Simulation summary

Calculations on Ba2 Ge1 Sn1 Te5 (Cmc2₁) with r2SCAN+rVV10 yield a ħω_p of 1.21 eV, a root mean square (RMS) electron velocity on the Fermi surface of 3.27 ×10⁵ m/s, a ρ_0 × λ of 118 ×10⁻¹⁶ Ω m², a ħω_p,min of 0.95 eV, a Drude plasma energy (maximum over directions) of 1.56 eV and a ρλ product along the best axis of 77.2 ×10⁻¹⁶ Ω m².
With r2SCAN, we obtain for In1 Pt2 Y6 (Immm) a ħω_p of 1.65 eV, a root mean square (RMS) electron velocity on the Fermi surface of 1.96 ×10⁵ m/s, a ρ_0 × λ of 39.9 ×10⁻¹⁶ Ω m², a ħω_p,min of 1.63 eV, a Drude plasma energy (maximum over directions) of 1.68 eV and a ρλ product along the best axis of 38.5 ×10⁻¹⁶ Ω m².
Calculations on Al2 Y1 Zn10 (Fmmm) with r2SCAN yield a ħω_p of 5.09 eV, a root mean square (RMS) electron velocity on the Fermi surface of 8.53 ×10⁵ m/s, a ρ_0 × λ of 17.3 ×10⁻¹⁶ Ω m², a ħω_p,min of 4.65 eV, a Drude plasma energy (maximum over directions) of 5.85 eV and a ρλ product along the best axis of 14.0 ×10⁻¹⁶ Ω m².
Calculations on LaMnGe3 (I4mm) with r2SCAN yield a ħω_p of 1.86 eV, a root mean square (RMS) electron velocity on the Fermi surface of 2.39 ×10⁵ m/s, a ρ_0 × λ of 37.0 ×10⁻¹⁶ Ω m², a ħω_p,min of 1.38 eV, a Drude plasma energy (maximum over directions) of 2.05 eV and a ρλ product along the best axis of 31.5 ×10⁻¹⁶ Ω m².
With r2SCAN, we obtain for Mo5 Nb5 W2 (C2/m) a ħω_p of 6.65 eV, a root mean square (RMS) electron velocity on the Fermi surface of 7.46 ×10⁵ m/s, a ρ_0 × λ of 8.74 ×10⁻¹⁶ Ω m², a ħω_p,min of 6.51 eV, a Drude plasma energy (maximum over directions) of 6.85 eV and a ρλ product along the best axis of 8.39 ×10⁻¹⁶ Ω m².
With r2SCAN, we obtain for Ca2 Ga1 La1 O1 (P4/mmm) a ħω_p of 1.18 eV, a root mean square (RMS) electron velocity on the Fermi surface of 2.76 ×10⁵ m/s, a ρ_0 × λ of 113 ×10⁻¹⁶ Ω m², a ħω_p,min of 0.77 eV, a Drude plasma energy (maximum over directions) of 1.34 eV and a ρλ product along the best axis of 96.5 ×10⁻¹⁶ Ω m².
Calculations on Ba2In17 (R-3m) with r2SCAN yield a ħω_p of 4.50 eV, a root mean square (RMS) electron velocity on the Fermi surface of 7.14 ×10⁵ m/s, a ρ_0 × λ of 18.6 ×10⁻¹⁶ Ω m², a ħω_p,min of 4.29 eV, a Drude plasma energy (maximum over directions) of 4.89 eV and a ρλ product along the best axis of 16.5 ×10⁻¹⁶ Ω m².
Calculations on Cu6 Ni1 Sr2 Zn1 (C2/m) with r2SCAN yield a ħω_p of 3.49 eV, a root mean square (RMS) electron velocity on the Fermi surface of 4.28 ×10⁵ m/s, a ρ_0 × λ of 18.7 ×10⁻¹⁶ Ω m², a ħω_p,min of 2.84 eV, a Drude plasma energy (maximum over directions) of 4.04 eV and a ρλ product along the best axis of 15.2 ×10⁻¹⁶ Ω m².
Calculations on Cu1 Ti1 Zn6 (P4/mmm) with r2SCAN yield a ħω_p of 5.18 eV, a root mean square (RMS) electron velocity on the Fermi surface of 6.77 ×10⁵ m/s, a ρ_0 × λ of 13.5 ×10⁻¹⁶ Ω m², a ħω_p,min of 3.85 eV, a Drude plasma energy (maximum over directions) of 5.74 eV and a ρλ product along the best axis of 11.4 ×10⁻¹⁶ Ω m².
With r2SCAN, we obtain for La2NiGa8 (P4/mmm) a ħω_p of 4.49 eV, a root mean square (RMS) electron velocity on the Fermi surface of 6.15 ×10⁵ m/s, a ρ_0 × λ of 16.3 ×10⁻¹⁶ Ω m², a ħω_p,min of 3.07 eV, a Drude plasma energy (maximum over directions) of 5.06 eV and a ρλ product along the best axis of 13.1 ×10⁻¹⁶ Ω m².
Calculations on Nb1 Ru2 Ta6 (C2/m) with r2SCAN yield a ħω_p of 4.95 eV, a root mean square (RMS) electron velocity on the Fermi surface of 5.16 ×10⁵ m/s, a ρ_0 × λ of 11.5 ×10⁻¹⁶ Ω m², a ħω_p,min of 4.61 eV, a Drude plasma energy (maximum over directions) of 5.49 eV and a ρλ product along the best axis of 9.14 ×10⁻¹⁶ Ω m².
With r2SCAN, we obtain for Rh1 Ru1 Si2 (Cm) a ħω_p of 4.09 eV, a root mean square (RMS) electron velocity on the Fermi surface of 5.35 ×10⁵ m/s, a ρ_0 × λ of 16.5 ×10⁻¹⁶ Ω m², a ħω_p,min of 2.73 eV, a Drude plasma energy (maximum over directions) of 4.88 eV and a ρλ product along the best axis of 11.5 ×10⁻¹⁶ Ω m².
Calculations on SrMg4Ir (Pmma) with r2SCAN yield a ħω_p of 3.51 eV, a root mean square (RMS) electron velocity on the Fermi surface of 4.95 ×10⁵ m/s, a ρ_0 × λ of 21.5 ×10⁻¹⁶ Ω m², a ħω_p,min of 2.66 eV, a Drude plasma energy (maximum over directions) of 3.95 eV and a ρλ product along the best axis of 16.4 ×10⁻¹⁶ Ω m².
Calculations on NiPdSn4 (P4/mmm) with r2SCAN yield a ħω_p of 5.98 eV, a root mean square (RMS) electron velocity on the Fermi surface of 8.92 ×10⁵ m/s, a ρ_0 × λ of 13.0 ×10⁻¹⁶ Ω m², a ħω_p,min of 5.92 eV, a Drude plasma energy (maximum over directions) of 6.00 eV and a ρλ product along the best axis of 12.8 ×10⁻¹⁶ Ω m².
Calculations on Hg1 Mn1 Se2 (R-3m) with r2SCAN+rVV10 yield a ħω_p of 1.39 eV, a root mean square (RMS) electron velocity on the Fermi surface of 3.12 ×10⁵ m/s, a ρ_0 × λ of 90.6 ×10⁻¹⁶ Ω m², a ħω_p,min of 1.29 eV, a Drude plasma energy (maximum over directions) of 1.58 eV and a ρλ product along the best axis of 81.5 ×10⁻¹⁶ Ω m².
With r2SCAN, we obtain for In4 Pd1 Pt3 (R3) a ħω_p of 4.19 eV, a root mean square (RMS) electron velocity on the Fermi surface of 6.63 ×10⁵ m/s, a ρ_0 × λ of 19.4 ×10⁻¹⁶ Ω m², a ħω_p,min of 4.03 eV, a Drude plasma energy (maximum over directions) of 4.27 eV and a ρλ product along the best axis of 18.7 ×10⁻¹⁶ Ω m².
With r2SCAN, we obtain for Rh1 Sn1 Ti2 (P4/mmm) a ħω_p of 3.74 eV, a root mean square (RMS) electron velocity on the Fermi surface of 3.95 ×10⁵ m/s, a ρ_0 × λ of 14.4 ×10⁻¹⁶ Ω m², a ħω_p,min of 2.44 eV, a Drude plasma energy (maximum over directions) of 4.25 eV and a ρλ product along the best axis of 11.4 ×10⁻¹⁶ Ω m².
Calculations on Hf2 S3 (Cc) with r2SCAN yield a ħω_p of 3.16 eV, a root mean square (RMS) electron velocity on the Fermi surface of 4.31 ×10⁵ m/s, a ρ_0 × λ of 21.7 ×10⁻¹⁶ Ω m², a ħω_p,min of 1.20 eV, a Drude plasma energy (maximum over directions) of 3.83 eV and a ρλ product along the best axis of 15.3 ×10⁻¹⁶ Ω m².
Calculations on Pt2 Sc1 Zn4 (P4₂/mnm) with r2SCAN yield a ħω_p of 4.93 eV, a root mean square (RMS) electron velocity on the Fermi surface of 6.37 ×10⁵ m/s, a ρ_0 × λ of 14.0 ×10⁻¹⁶ Ω m², a ħω_p,min of 4.38 eV, a Drude plasma energy (maximum over directions) of 5.87 eV and a ρλ product along the best axis of 10.5 ×10⁻¹⁶ Ω m².
With r2SCAN, we obtain for Cu1 Rh4 Zn3 (I4/mmm) a ħω_p of 5.37 eV, a root mean square (RMS) electron velocity on the Fermi surface of 3.91 ×10⁵ m/s, a ρ_0 × λ of 8.09 ×10⁻¹⁶ Ω m², a ħω_p,min of 5.04 eV, a Drude plasma energy (maximum over directions) of 5.52 eV and a ρλ product along the best axis of 7.27 ×10⁻¹⁶ Ω m².
Calculations on Y6Zn2S (P21/c) with r2SCAN yield a ħω_p of 1.32 eV, a root mean square (RMS) electron velocity on the Fermi surface of 1.90 ×10⁵ m/s, a ρ_0 × λ of 57.5 ×10⁻¹⁶ Ω m², a ħω_p,min of 0.90 eV, a Drude plasma energy (maximum over directions) of 1.72 eV and a ρλ product along the best axis of 34.5 ×10⁻¹⁶ Ω m².
Calculations on Ta2Ni9Au (P4/mmm) with r2SCAN yield a ħω_p of 2.80 eV, a root mean square (RMS) electron velocity on the Fermi surface of 3.90 ×10⁵ m/s, a ρ_0 × λ of 26.4 ×10⁻¹⁶ Ω m², a ħω_p,min of 1.73 eV, a Drude plasma energy (maximum over directions) of 3.20 eV and a ρλ product along the best axis of 20.6 ×10⁻¹⁶ Ω m².
Calculations on Cu1 Ru1 Ti4 (P4/mmm) with r2SCAN yield a ħω_p of 3.82 eV, a root mean square (RMS) electron velocity on the Fermi surface of 3.76 ×10⁵ m/s, a ρ_0 × λ of 13.2 ×10⁻¹⁶ Ω m², a ħω_p,min of 2.48 eV, a Drude plasma energy (maximum over directions) of 4.34 eV and a ρλ product along the best axis of 10.2 ×10⁻¹⁶ Ω m².
With r2SCAN, we obtain for Ag1 Fe1 La4 (C2/c) a ħω_p of 1.80 eV, a root mean square (RMS) electron velocity on the Fermi surface of 2.07 ×10⁵ m/s, a ρ_0 × λ of 34.5 ×10⁻¹⁶ Ω m², a ħω_p,min of 1.68 eV, a Drude plasma energy (maximum over directions) of 1.96 eV and a ρλ product along the best axis of 30.4 ×10⁻¹⁶ Ω m².
Calculations on As1 Ge1 P1 Sn1 (P3m1) with r2SCAN+rVV10 yield a ħω_p of 0.50 eV, a root mean square (RMS) electron velocity on the Fermi surface of 3.08 ×10⁵ m/s, a ρ_0 × λ of 705 ×10⁻¹⁶ Ω m², a ħω_p,min of 0.46 eV, a Drude plasma energy (maximum over directions) of 0.52 eV and a ρλ product along the best axis of 633 ×10⁻¹⁶ Ω m².
Calculations on Sb1 Ti2 Zr1 (Cmcm) with r2SCAN yield a ħω_p of 3.11 eV, a root mean square (RMS) electron velocity on the Fermi surface of 3.76 ×10⁵ m/s, a ρ_0 × λ of 20.3 ×10⁻¹⁶ Ω m², a ħω_p,min of 1.86 eV, a Drude plasma energy (maximum over directions) of 3.59 eV and a ρλ product along the best axis of 15.8 ×10⁻¹⁶ Ω m².
With r2SCAN, we obtain for Ti3Ta2MoB4 (Amm2) a ħω_p of 4.01 eV, a root mean square (RMS) electron velocity on the Fermi surface of 3.70 ×10⁵ m/s, a ρ_0 × λ of 11.8 ×10⁻¹⁶ Ω m², a ħω_p,min of 3.49 eV, a Drude plasma energy (maximum over directions) of 4.85 eV and a ρλ product along the best axis of 8.01 ×10⁻¹⁶ Ω m².
With r2SCAN+rVV10, we obtain for Cr2 K3 Te6 V1 (C2/m) a ħω_p of 0.84 eV, a root mean square (RMS) electron velocity on the Fermi surface of 1.86 ×10⁵ m/s, a ρ_0 × λ of 156 ×10⁻¹⁶ Ω m², a ħω_p,min of 0.18 eV, a Drude plasma energy (maximum over directions) of 1.26 eV and a ρλ product along the best axis of 71.0 ×10⁻¹⁶ Ω m².
Calculations on Zr2Ru5B2Sb (P4/mbm) with r2SCAN yield a ħω_p of 2.60 eV, a root mean square (RMS) electron velocity on the Fermi surface of 3.37 ×10⁵ m/s, a ρ_0 × λ of 27.5 ×10⁻¹⁶ Ω m², a ħω_p,min of 1.72 eV, a Drude plasma energy (maximum over directions) of 3.78 eV and a ρλ product along the best axis of 14.6 ×10⁻¹⁶ Ω m².
Calculations on N1 Sn1 Sr2 (Cmcm) with r2SCAN+rVV10 yield a ħω_p of 3.72 eV, a root mean square (RMS) electron velocity on the Fermi surface of 7.65 ×10⁵ m/s, a ρ_0 × λ of 31.6 ×10⁻¹⁶ Ω m², a ħω_p,min of 0.44 eV, a Drude plasma energy (maximum over directions) of 5.83 eV and a ρλ product along the best axis of 14.5 ×10⁻¹⁶ Ω m².
With r2SCAN, we obtain for Al9 Au2 Ca3 (Immm) a ħω_p of 4.26 eV, a root mean square (RMS) electron velocity on the Fermi surface of 6.59 ×10⁵ m/s, a ρ_0 × λ of 18.8 ×10⁻¹⁶ Ω m², a ħω_p,min of 3.52 eV, a Drude plasma energy (maximum over directions) of 4.75 eV and a ρλ product along the best axis of 15.4 ×10⁻¹⁶ Ω m².
With r2SCAN, we obtain for P4 Ru5 Ti3 (Pm) a ħω_p of 1.62 eV, a root mean square (RMS) electron velocity on the Fermi surface of 1.59 ×10⁵ m/s, a ρ_0 × λ of 32.1 ×10⁻¹⁶ Ω m², a ħω_p,min of 0.85 eV, a Drude plasma energy (maximum over directions) of 2.31 eV and a ρλ product along the best axis of 16.6 ×10⁻¹⁶ Ω m².